Simulation summary

thortveitite-type Cd2As2O7 [C2/m] / an optimally tuned hybrid (PBE-based) / optimally tuned short-range exact-exchange fraction 28.8 % / mean-square spread of the Wannier orbital chosen for optimal tuning 0.84 Å²
chalcopyrite cadmium silicon arsenide / an optimally tuned hybrid (PBE-based) / optimally tuned short-range exact-exchange fraction 25.2 % / mean-square spread of the Wannier orbital chosen for optimal tuning 3.61 Å²
orthorhombic Cu$_2$GeSe$_2$S [Cmc2$_1$] / an optimally tuned hybrid (PBE-based) / optimally tuned short-range exact-exchange fraction 25.1 % / mean-square spread of the Wannier orbital chosen for optimal tuning 4.07 Å²
tetragonal CuCdAlTe$_3$ [I-42d] / an optimally tuned hybrid (PBE-based) / optimally tuned short-range exact-exchange fraction 35.8 % / mean-square spread of the Wannier orbital chosen for optimal tuning 3.15 Å²
4H-zinc sulfide [P6$_3$mc] / an optimally tuned hybrid (PBE-based) / optimally tuned short-range exact-exchange fraction 32.5 % / mean-square spread of the Wannier orbital chosen for optimal tuning 2.02 Å²
trigonal SrBi$_2$O$_6$ [P-31m] / an optimally tuned hybrid (PBE-based) / optimally tuned short-range exact-exchange fraction 20.4 % / mean-square spread of the Wannier orbital chosen for optimal tuning 0.95 Å²
orthorhombic MgSiAsP [I2$_1$2$_1$2$_1$] / an optimally tuned hybrid (PBE-based) / optimally tuned short-range exact-exchange fraction 29.0 % / mean-square spread of the Wannier orbital chosen for optimal tuning 3.11 Å²
monoclinic Ba$_2$SrMoO$_6$ [P2$_1$/c] / an optimally tuned hybrid (PBE-based) / optimally tuned short-range exact-exchange fraction 19.9 % / mean-square spread of the Wannier orbital chosen for optimal tuning 1.53 Å²
monoclinic Cu$_2$In$_2$SeS$_3$ [C2] / an optimally tuned hybrid (PBE-based) / optimally tuned short-range exact-exchange fraction 25.2 % / mean-square spread of the Wannier orbital chosen for optimal tuning 4.49 Å²
monoclinic Na$_3$ReN$_3$ [P2$_1$/c] / an optimally tuned hybrid (PBE-based) / optimally tuned short-range exact-exchange fraction 26.9 % / mean-square spread of the Wannier orbital chosen for optimal tuning 5.05 Å²
Zn4Se3S [P-43m] / an optimally tuned hybrid (PBE-based) / optimally tuned short-range exact-exchange fraction 33.5 % / mean-square spread of the Wannier orbital chosen for optimal tuning 3.19 Å²
chalcopyrite silver gallium sulfide / an optimally tuned hybrid (PBE-based) / optimally tuned short-range exact-exchange fraction 27.4 % / mean-square spread of the Wannier orbital chosen for optimal tuning 2.12 Å²
orthorhombic Y$_3$GaO$_6$ [Cmc2$_1$] / an optimally tuned hybrid (PBE-based) / optimally tuned short-range exact-exchange fraction 27.0 % / mean-square spread of the Wannier orbital chosen for optimal tuning 1.33 Å²
tetragonal SnGeO$_4$ [I4$_1$md] / an optimally tuned hybrid (PBE-based) / optimally tuned short-range exact-exchange fraction 25.0 % / mean-square spread of the Wannier orbital chosen for optimal tuning 0.84 Å²
monoclinic MgZn$_2$Se$_3$ [Cc] / an optimally tuned hybrid (PBE-based) / optimally tuned short-range exact-exchange fraction 41.1 % / mean-square spread of the Wannier orbital chosen for optimal tuning 2.28 Å²
tetragonal TiSnO$_4$ [P-42$_1$m] / an optimally tuned hybrid (PBE-based) / optimally tuned short-range exact-exchange fraction 23.8 % / mean-square spread of the Wannier orbital chosen for optimal tuning 0.99 Å²